compound, space group, theory, remark, ω_max(Γ) [cm⁻¹]
Ta2Mo, #129, SevenNet-l3i5 (machine-learned potential), without LO-TO splitting, 206